First-principles data

orthorhombic Sb2Se3 (space group Pnma), +1.5% shear strain between [001] and [010] / r2SCAN+D3(BJ) / CBM effective mass: 0.36 m0 [experiment: unstrained Sb2Se3 (Pnma): electron mass = 2.2 m_e]
alpha-boron (space group R3̄m, rhombohedral), -1.6% uniaxial strain along [11-20] / HSE (remark: doubtful) / CBM effective mass: 0.60 m0 [experiment: unstrained B (β-rhombohedral, R-3m): electron mass = 4.5 m_e]
germyl chloride (space group Cmc2₁, orthorhombic), on the lattice of SiH3Cl / LDA / CBM effective mass: 0.55 m0
Ag₅S₂Cl (space group C2/m, monoclinic) / mTASK / CBM effective mass: 0.32 m0
Cu₂TlCsCl₄ (space group I222, orthorhombic) / GGA-PBEsol (remark: doubtful) / CBM effective mass: 1.14 m0
Pb2Hf2ZrO8 (space group C2/m), at 10 GPa / r²SCAN (remark: doubtful) / CBM effective mass: 1.16 m0
TiCdSO₆ (space group P3̄1c, trigonal) / OFR2 / CBM effective mass: 1.05 m0
CdSbO₂F (space group P2₁/m, monoclinic), -2% uniaxial strain along [010] / rev-vdW-DF2 / CBM effective mass: 0.91 m0
ScInN2 (space group P3m1), -3.6% uniaxial strain along [0001] / r²SCAN / CBM effective mass: 0.21 m0
bismuth tribromide (space group R3̄, rhombohedral) / rVV10 / CBM effective mass: 0.61 m0
Ac₂SeTeBr₂ (space group P3̄m1, trigonal) / GGA-PBEsol / CBM effective mass: 0.29 m0
C₅H₅NTe₃ (space group P1̄, triclinic) / optPBE-vdW / CBM effective mass: 1.07 m0